Simulation summary

[transition-state theory on r²SCAN+rVV10] bare TiN(100) slab, hydridodimethylaluminium adsorbed on a full inhibitor layer of aniline (bound by aniline → C6H6N* + ½ H2; 4.5 per nm²), 1.78 nm² periodic slab, gas held at 10 Pa (remark: not checked against measurements; with estimated vibrations): base-10 logarithm of the equilibrium fractional coverage of the intact adsorbate at 250 °C, without reactions = -9.5
[transition-state theory on rev-vdW-DF2//r²SCAN+rVV10] bare Ru(0001) surface, bis(cyclopentadienyl)cobalt adsorbed on a full inhibitor layer of acetic acid (bound by AcOH → C2H3O2* + ½ H2; 7.6 per nm²), 1.57 nm² periodic slab, gas held at 10 Pa (remark: not checked against measurements; with estimated vibrations): base-10 logarithm of the equilibrium fractional coverage of the intact adsorbate at 250 °C, without reactions = -10.4
[transition-state theory on r²SCAN+rVV10] bare Cu(111) surface, RuO4 adsorbed on a full inhibitor layer of 1-octanethiol (bound by OctSH → C8H17S* + ½ H2; 6.1 per nm²), 1.48 nm² periodic slab, gas held at 10 Pa (remark: not checked against measurements; with estimated vibrations): base-10 logarithm of the equilibrium fractional coverage of the intact adsorbate at 250 °C, without reactions = -5.2
[transition-state theory on rev-vdW-DF2//r²SCAN+rVV10] amorphous HfO2 with 6.7 OH/nm², (cyclopentadienyl)tris(dimethylamido)hafnium adsorbed on a full inhibitor layer of 1,2,4-triazole (bound by triazole + OH* → C2H2N3* + H2O; 4.2 per nm²), less one molecule per cell,, 1.19 nm² periodic slab, gas held at 10 Pa (remark: not checked against measurements; one patch of a glass that a learned potential made; with estimated vibrations): base-10 logarithm of the equilibrium fractional coverage of the intact adsorbate at 250 °C, without reactions = -7.7